DFT results

[r²SCAN] cubic Hf4BN3 in No. 221: wavelength of the reflectance dip = 680 nm, reflectivity at the bottom of the spectral dip = 48 %
[r2SCAN+rVV10 shifted to the HSE06 gap] tetragonal Ba5Bi2OSe in No. 123: refractive index n (λ → ∞) = 2.82, electronic dielectric constant = 7.94, n at 589 nm = 3.33, long-wavelength refractive-index anisotropy = 0.032, 589 nm birefringence = 0.372, direct absorption edge (α = 1 μm⁻¹) = 1.05 eV
[r²SCAN] orthorhombic ZrGeAs in No. 62: computed energy gap = 0.00 eV
[r2SCAN+rVV10] orthorhombic Ba2SbS3 in No. 71 (remark: metallic, and in good metals electrons carry most of the heat): B/G = 1.87, longitudinal wave speed c_L = 4.11 km/s, shear sound velocity = 2.30 km/s, mean sound speed = 2.56 km/s, characteristic Debye temperature Θ = 247 K, κ_min = 0.51 W/m·K
[r²SCAN] cubic MnNiCuZn in No. 216: imaginary part of the dielectric constant due to interband transitions at 0.5 eV = 39, imaginary part of the dielectric constant due to interband transitions at 0.75 eV = 22, imaginary part of the dielectric constant due to interband transitions at 1 eV = 8.1, imaginary part of the dielectric constant due to interband transitions at 1.25 eV = 12, imaginary part of the dielectric constant due to interband transitions at 1.5 eV = 9.9, imaginary part of the dielectric constant due to interband transitions at 2 eV = 10
[r²SCAN] GaF3 in Pm-3m: mean atoms-in-molecules (AIM) basin volume for Ga = 6.3 Å3, mean atoms-in-molecules (AIM) basin volume for F = 14.5 Å3
[r2SCAN+U+rVV10] triclinic TlCu2MnCl8 in No. 2: d_NN(Cu–Cl) = 2.29 angstrom, d_NN(Mn–Cl) = 2.30 angstrom, d_NN(Tl–Cl) = 3.26 angstrom
[r²SCAN] tetragonal CaRh2Sn in No. 123: d_NN(Ca–Rh) = 2.83 angstrom, d_NN(Rh–Sn) = 2.83 angstrom